DFT results

Q: What does r2SCAN meta-GGA give for triclinic Ag₂Cr₃TaS₈ (P1)?
A: The distance to the next valence band of its spin is 0.03 eV.